Calculated properties

1. wurtzite gallium mononitride (#186): r2SCAN with independent particles and HSE06's gap, at 589 nm birefringence at 589 nm (if below the direct band gap) 0.028, n at 589 nm (for ħω < direct E_g) 2.29
2. AlCuS4Zn2 (#82): r2SCAN+rVV10 with independent particles and HSE06's gap, at 589 nm birefringence at 589 nm (if below the direct band gap) 0.012, n at 589 nm (for ħω < direct E_g) 2.42